Simulation summary

DFT-r2SCAN run on tetragonal F1 Pr1 S1 (P4/nmm), temperature: 600 K finished: κ_lat (a axis) = 2.8 W m-1 K-1, κL along b = 2.8 W m-1 K-1, LTC along the c-axis = 2.5 W m-1 K-1
DFT-r2SCAN run on orthorhombic N4 Si1 Sn1 Zn2 (Pmn21), temperature: 300 K finished: phonon thermal conductivity = 38 W m-1 K-1, phonon thermal conductivity of the isotopically pure crystal = 41 W m-1 K-1, κL at 100 nm grain size = 11 W m-1 K-1, phonon thermal diffusivity = 15 mm²/s, isochoric volumetric heat capacity = 2.46 MJ/(m³ K), heat-capacity-weighted anharmonic phonon linewidth as a percentage of frequency = 0.70
r2SCAN + spin-orbit coupling run on Bi4Te5S (Cm), electrons (remark: The undoped crystal's own electrons and holes change the coefficient by 10 μV/K or more up to 10¹⁹ per cm³ at 300 K, up to 10¹⁹ at 600 K and up to 10²⁰ at 900 K, and the second set's often at heavier doping and lower temperature too. Those values hang on the gap, and on giving electrons and holes the same relaxation time. r2SCAN usually makes a gap too narrow. HSE06 gives these bands a gap of 0.04 eV) finished: peak τ-scaled power factor σS²/τ at 600 K under the constraint abs(S) ≥ 100 μV K⁻¹ = 7.2 ×10¹⁰ W/(m K² s)
HSE06 + spin-orbit coupling run on CaC4O4 (I41/amd), holes (remark: The holes are so heavy that they may hop rather than move in bands, which the calculation assumes) finished: Seebeck coefficient (1e+18 cm⁻³ doping, 900 K) = 851 μV/K, Seebeck coefficient (1e+19 cm⁻³ doping, 900 K) = 652 μV/K, Seebeck coefficient (1e+20 cm⁻³ doping, 900 K) = 454 μV/K, Seebeck coefficient (1e+21 cm⁻³ doping, 900 K) = 254 μV/K
DFT-r2SCAN run on orthorhombic In1 S3 Sc1 (Cmc21) (remark: signs depend on the cell's orientation) finished: NLO coefficient d31 = 17.3 pm/V, NLO coefficient d33 = -17.0 pm/V, NLO coefficient d32 = 4.10 pm/V
r2SCAN+U run on monoclinic Al1 Cr1 O8 W2 (P2/c), temperature: 300 K finished: frequency ω at which the normalized cumulative κL reaches 50% = 74 1/cm, frequency ω at which the normalized cumulative κL reaches 90% = 230 1/cm
r2SCAN+rVV10 run on monoclinic Ba2 Se4 Si1 (P21/m), temperature: 300 K finished: κL along a in a single 100 nm grain = 0.62 W m-1 K-1, phonon thermal conductivity in the b direction inside one 100 nm grain = 0.78 W m-1 K-1, intragranular κ_lat along the c axis (grain size 100 nm) = 0.74 W m-1 K-1
DFT-r2SCAN run on orthorhombic As1 O5 V1 (Pnma) (remark: has imaginary modes; without LO-TO splitting) finished: top zone-centre optical mode = 1091 1/cm
DFT-r2SCAN run on monoclinic Ge1 O6 Ta2 (Cc), temperature: 300 K finished: frequency at 50% cumulative lattice thermal conductivity for 100 nm grains = 64 1/cm, frequency at 90% cumulative lattice thermal conductivity for 100 nm grains = 269 1/cm
DFT-r2SCAN run on monoclinic Cd1 Cl2 Cs2 O6 V2 (Cm) (remark: signs depend on the cell's orientation) finished: NLO coefficient d31 = -2.45 pm/V, NLO coefficient d32 = -2.28 pm/V, NLO coefficient d11 = 2.22 pm/V, NLO coefficient d12 = -1.59 pm/V, NLO coefficient d33 = -1.47 pm/V, NLO coefficient d13 = 0.00 pm/V
r2SCAN+rVV10 run on CH8BeF4LiNO (P21/c) finished: highest lattice vibrational frequency = 3608 1/cm, first moment of the normalized phonon density of states = 1055 1/cm, equivalent Debye temperature for the first phonon frequency moment = 2024 K, largest gap in the phonon spectrum = 1359 1/cm, zero-point vibrational energy (ZPVE) = 196.2 meV atom⁻¹, gravimetric heat capacity at constant volume (298 K) = 1.44 J/g·K
DFT-r2SCAN run on BaCdP2O7 (P-1), at 300 K finished: percentage ratio of third-order to harmonic forces under classical thermal sampling = 14, percent of heat-carrying phonon scattering due to four-phonon processes = 15, percentage of κ_lat carried by phonon coherences = 25
r2SCAN + spin-orbit coupling run on zinc blende MgSe, p-type carriers finished: maximum power factor per unit relaxation time (PF/τ) at 300 K = 12 ×10¹⁰ W/(m K² s), maximum power factor per unit relaxation time (PF/τ) at 600 K = 39 ×10¹⁰ W/(m K² s), maximum power factor per unit relaxation time (PF/τ) at 900 K = 69 ×10¹⁰ W/(m K² s)
DFT-HSE06 run on monoclinic Mn5 O8 (C2/m) finished: clamped-ion dielectric permittivity ε(∞) = 5.95, index of refraction = 2.44, n_max − n_min = 0.364, below-bandgap Fresnel reflectance = 0.175, αe = 20.3 Å³ per formula unit
DFT-r2SCAN run on hexagonal Dy2O3 finished: ωLO,max = 631 1/cm
DFT-r2SCAN run on Li2B4O7 (I41cd) finished: dNN(B–O) = 1.35 Å, dNN(Li–O) = 1.96 Å